PBEsol on HSE06 geometries run on wurtzite GaN (P63mc), Ge at the N position (Ge_N), charge +1, spin 1, about C3v symmetry, nucleus: Ga with 4 N at 1.96 Å, 3.31 Å from the atom with the most spin finished: CQ(⁶⁹Ga) = 0.51 MHz, integrated spin magnetization in the atom's Voronoi volume = 0.000 electrons